{"formula": "hexagonal AuGa (10-10) surface", "sg": "P6_3/mmc", "case": "10.0 Å film", "xc": "DFT (PBEsol)", "average DOS within approximately ±0.2 eV of the Fermi level [states/eV per atom]": 0.430}
{"formula": "trigonal RhCu3Al6 (11-20) surface", "sg": "P3m1", "case": "4.1 Å film", "xc": "DFT (PBEsol)", "specific surface energy [J m-2]": 1.47}